Calculated properties

compound & space group & system & theory & remark & harmonic mean of the directional hole effective masses [m_e] \\
\hline
C$_{4}$H$_{6}$N$_{6}$O$_{3}$ & C2/c, #15 & -1.2% biaxial strain in the (001) plane & rVV10 & doubtful & 3.780 \\